Task: estimate the r2SCAN result for Ag3 Sn2 Zn3 in Pmm2.
Answer: cell length a 4.473 Å, b-axis lattice constant 5.949 Å and c-axis lattice parameter 5.609 Å

Q: What does PBEsol give for WCrO6 in Amm2 (remark: doubtful)?
A: The cell length a is 7.014 Å, the b-axis lattice constant is 5.499 Å, the c-axis lattice parameter is 5.551 Å, the density is 5.146 g/cc, the average nearest-neighbor distance is 1.702 Å and the avg. distance from Cr to its 4 NNs is 1.675 Å.